{"formula": "Ge3 Ir1 Na1", "sg": "I4mm", "xc": "r2SCAN meta-GGA", "Ge p partial density of states at the Fermi level [per eV per atom of any kind]": 0.252}
{"formula": "Cd2 Rb1 Sb3 Zn2", "sg": "P63/mmc", "xc": "r2SCAN+rVV10", "compression modulus [GPa]": 35}
{"formula": "O12 Sr1 Tl2 V4", "sg": "P4/mmm", "xc": "r2SCAN+rVV10", "mass density [g/cm^3]": 4.40, "formation energy with respect to competing phases [meV atom⁻¹]": 37, "cohesive energy [eV atom⁻¹]": 5.63}
{"formula": "Sc2Ti2Mn3Fe5", "sg": "P-6m2", "xc": "r2SCAN meta-GGA", "mass density [g/cm^3]": 6.02, "formation energy with respect to competing phases [meV atom⁻¹]": 59, "cohesive energy [eV atom⁻¹]": 4.33, "density of states at the Fermi level [per eV per atom]": 0.57}
{"formula": "Ge2 Lu1 Os2", "sg": "I4/mmm", "xc": "r2SCAN meta-GGA", "mass density [g/cm^3]": 13.39, "cohesive energy [eV atom⁻¹]": 6.03, "density of states at the Fermi level [per eV per atom]": 0.56}
{"formula": "Cs2 Li1 Mn1 O4", "sg": "Cmc21", "xc": "r2SCAN+U", "remark": "the magnetic order is undecided", "net magnetic moment μ [μ_B/atom]": 0.00}
{"formula": "Sr2MnO3Cl", "sg": "P4/nmm", "xc": "PBE+U", "formation energy from the elements [eV atom⁻¹]": -2.63}
{"formula": "Cu1 Ge1", "sg": "P63/mmc", "xc": "r2SCAN+rVV10", "net magnetic moment μ [μ_B/atom]": 0.00}
{"formula": "B1 Li1 O4 Si1", "sg": "I-4", "xc": "r2SCAN+D4", "mass density [g/cm^3]": 2.80, "formation energy with respect to competing phases [meV atom⁻¹]": -10}
{"formula": "Cl9 Rb3 Zr2", "sg": "P63/mmc", "xc": "r2SCAN+rVV10", "net magnetic moment μ [μ_B/atom]": 0.00}
{"formula": "As1 Cr1 O3", "sg": "Pnma", "xc": "r2SCAN+U", "highest magnetic moment on any atom [Bohr magnetons]": 2.50, "magnetic polarization J [T]": 0.00, "energy of the lowest non-ferromagnetic order relative to the ferromagnetic state [meV per magnetic atom]": -2}
{"formula": "NaAlO(CO3)", "sg": "P-6", "xc": "HSE06 hybrid DFT", "net magnetic moment μ [μ_B/atom]": 0.00}